Computed values

When GaN2Sc in R3m, #160 is calculated with PBEsol, the C33 is 295.0 GPa, the C44 is 31.25 GPa, the Poisson's ratio (Voigt–Reuss–Hill average) is 0.349, the longitudinal wave velocity of the polycrystalline aggregate is 7.058 km s⁻¹, the vt (polycrystal) is 3.397 km s⁻¹ and the θD from elastic constants is 486.1 K.